Compound & Symmetry & Case & Theory & Result \\
\hline
Ge4S2SeTe & Cm & +3% uniaxial strain along [001] & PBEsol & a-axis length 12.97 Å; cell length b 3.935 Å; c-axis length 6.912 Å; density 5.362 g/cm3; mean nearest-neighbor separation 2.557 Å; d$_{min}$(Ge–first shell) 2.425 Å \\
Ge4TeSe3 & R3m & - & PBEsol & a-axis length 7.977 Å; c-axis length 10.08 Å; density 5.875 g/cm3; mean nearest-neighbor separation 2.677 Å; d$_{min}$(Ge–first shell) 2.656 Å; longest Ge–neighbour distance in the first coordination sphere 3.059 Å \\